| Crystal | Symmetry | Functional | Remark | Result |
|---|---|---|---|---|
| Sc4Ru2Sn5 | P2/m | DFT-r2SCAN | metallic, and in good metals electrons carry most of the heat | bulk-to-shear modulus ratio 1.84; longitudinal speed of sound 4.53 km s⁻¹; shear-wave speed cs 2.55 km s⁻¹; average elastic wave velocity vm 2.83 km s⁻¹; ΘD 304 K; κL,min 0.70 W m⁻¹ K⁻¹ |
| RbCuAsCl6 | C2 | r2SCAN+rVV10 shifted to the HSE06 gap | - | calculated energy difference ΔE (absorption onset minus band gap) 0.03 eV; direct-transition absorption onset at α = 10 × 10⁴ cm⁻¹ 4.81 eV; α_dir(589 nm) 0.00 per μm; ideal PCE at 0.5 μm absorber thickness (direct transitions only) 11.0 % |
| Cr1 Nb1 O6 Zr1 | P42nm, no. 102 | r2SCAN+U | - | bulk modulus 219 GPa |
| MgPdPt4As | P4/mmm | DFT-r2SCAN | - | mean imaginary dielectric constant ε₂ due to interband transitions at wavelengths of 800 to 2500 nm 37 |
| Fe1 Si3 Tm3 | C2/m, no. 12 | DFT-r2SCAN | - | Tm 5d partial density of states at the Fermi level per eV per Tm atom 0.58; Fe 3d partial density of states at the Fermi level per eV per Fe atom 0.72; Si 3p partial density of states at the Fermi level per eV per Si atom 0.16 |
| EuBe2(BO3)2 | Fddd | r2SCAN shifted to the HSE06 gap | - | refractive index n (λ → ∞) 1.67; high-frequency dielectric constant 2.77; refractive index at a wavelength of 589 nm 1.68; Δn(λ → ∞) 0.050; birefringence (λ = 589 nm) 0.050; Abbe no. 51 |
| cubic Cr3B7O13Br | - | r2SCAN+U | - | NN B–O separation 1.43 Å; NN Cr–O separation 2.07 Å; NN Cr–Br separation 3.04 Å |
| Eu2 I1 N1 | R-3m, no. 166 | DFT-HSE06 | - | calculated minimum direct energy gap 0.85 eV |
| K3 La2 S6 Th1 | C2/m, no. 12 | r2SCAN+rVV10 | - | K 3p orbital occupancy per atom 6.0; centre of gravity of the occupied K 3p states with respect to the Fermi energy -15.41 eV; La 5d orbital occupancy per atom 1.8; La 4f orbital occupancy per atom 0.2; centre of gravity of the occupied La 4f states with respect to the Fermi energy -3.64 eV; Th 6d orbital occupancy per atom 2.4 |
| ordered Hf0.5Zr0.5CuGe2 | P4mm, no. 99 | DFT-r2SCAN | - | ε″ (interband, 0.5 eV) 37; ε″ (interband, 0.75 eV) 25; ε″ (interband, 1 eV) 29; ε″ (interband, 1.25 eV) 34; ε″ (interband, 1.5 eV) 27; ε″ (interband, 2 eV) 23 |
| KLiMgBr4 | P21/m | r2SCAN+rVV10 | - | energy above the hull (EAH) 78 meV atom⁻¹; E_coh 3.20 eV/atom; theoretical density 3.14 g/cm3 |
| Ag4 Au3 Ge1 | Immm, no. 71 | DFT-r2SCAN | - | EFG tensor eigenvalue Vzz for Ge 3.73 ×10²¹ V/m²; ηQ(Ge) 0.79; Ge quadrupolar coupling magnitude 17.7 MHz; highest pure quadrupole resonance frequency of germanium 2.79 MHz |
| Bi1 Cs1 I6 Mg1 | P312, no. 149 | r2SCAN+rVV10 shifted to the HSE06 gap | - | real part of the refractive index at 589 nm with the electric field perpendicular to c 2.25; index of refraction for c-polarized light (589 nm) 2.16 |
| Ga1 La2 Pd4 Sn1 | P-3m1, no. 164 | DFT-r2SCAN | - | La 5d orbital occupancy per atom 2.0; centre of gravity of the occupied La 5d states with respect to the Fermi energy -2.54 eV; La 4f orbital occupancy per atom 0.2; centre of gravity of the occupied La 4f states with respect to the Fermi energy -2.34 eV; Pd 4d orbital occupancy per atom 9.3; centre of gravity of the occupied Pd 4d states with respect to the Fermi energy -3.29 eV |
| Ir1 P1 S3 Se1 | C2/m, no. 12 | r2SCAN+rVV10 | - | modulus of rigidity (G) 20.8 GPa; elastic modulus (E) 53.2 GPa; ν 0.28; theoretical density 5.30 g/cm3; bulk modulus under hydrostatic loading 28.0 GPa; elastic anisotropy (universal index) 12 |
| N1 Ti2 | P-3m1, no. 164 | DFT-r2SCAN | - | EFG tensor eigenvalue Vzz for Ti -0.70 ×10²¹ V/m²; ηQ(Ti) 0.00; Ti quadrupolar coupling magnitude 4.17 MHz; highest pure quadrupole resonance frequency of titanium 0.894 MHz; EFG tensor eigenvalue Vzz for N 0.02 ×10²¹ V/m² |
| La1 P2 Rh2 | P4/nmm, no. 129 | DFT-r2SCAN | - | La 5d orbital occupancy per atom 2.3; centre of gravity of the occupied La 5d states with respect to the Fermi energy -3.10 eV; La 4f orbital occupancy per atom 0.2; centre of gravity of the occupied La 4f states with respect to the Fermi energy -2.18 eV; Rh 4d orbital occupancy per atom 8.3; centre of gravity of the occupied Rh 4d states with respect to the Fermi energy -3.26 eV |
| Co3 Sc1 Zn9 | C2/m, no. 12 | DFT-r2SCAN | metallic, and in good metals electrons carry most of the heat | bulk-to-shear modulus ratio 2.31; longitudinal speed of sound 4.86 km s⁻¹; shear-wave speed cs 2.55 km s⁻¹; average elastic wave velocity vm 2.85 km s⁻¹; ΘD 353 K; κL,min 0.96 W m⁻¹ K⁻¹ |
| Al1 La2 Rh2 | Cmce, no. 64 | DFT-r2SCAN | - | mean imaginary dielectric constant ε₂ due to interband transitions at wavelengths of 800 to 2500 nm 33 |
| C3H3AgN2O3S | P21/c, no. 14 | r2SCAN+rVV10 | - | EFG tensor eigenvalue Vzz for S -0.72 ×10²¹ V/m²; ηQ(S) 0.86; S quadrupolar coupling magnitude 1.22 MHz; highest pure quadrupole resonance frequency of sulfur 0.679 MHz |
| Rb2Pa(IO3)6 | R-3 | DFT-r2SCAN | - | I quadrupolar coupling magnitude 959 MHz; highest pure quadrupole resonance frequency of iodine 280 MHz |
| O5 Pa1 Ti1 Tl1 | C2/c, no. 15 | DFT-r2SCAN | - | theoretical density 6.75 g/cm3 |
| Cs3Pb2CuCl9 | C2/m | r2SCAN+U+rVV10 | - | net magnetic moment μ 0.00 μB per atom |
| As1 Eu1 H1 Zn1 | P3m1, no. 156 | DFT-r2SCAN | - | electron band mass 0.32 m_0 |